Calculated properties

Q: What does PBEsol give for Na$_{3}$ICl$_{2}$ (space group No. 15)?
A: The mean distance from Cl to its 6 nearest neighbours is 2.889 Å and the mean distance from I to its 6 nearest neighbours is 3.083 Å.

Q: What does PBEsol give for SnPbPCl (space group P2/m)?
A: The mean distance from Cl to its 6 nearest neighbours is 3.119 Å.

Q: What does PBEsol give for Na$_{8}$Tl$_{2}$Cl$_{3}$F$_{5}$Br$_{2}$ (space group No. 6)?
A: The mean distance from Cl to its 6 nearest neighbours is 2.904 Å and the mean distance from F to its 6 nearest neighbours is 2.544 Å.

Q: What does PBEsol give for Na$_{6}$I$_{5}$Cl (space group No. 12)?
A: The mean distance from Cl to its 6 nearest neighbours is 2.941 Å and the mean distance from I to its 6 nearest neighbours is 3.181 Å.